Simulation summary

Formula, Symmetry, Functional, Result
monoclinic NaSbBr₄, P2/c, r2SCAN+rVV10, formation energy -1.0 eV per atom
SrYGa3O7, Cmm2, DFT (r2SCAN), average volume per atom 14 Å3/atom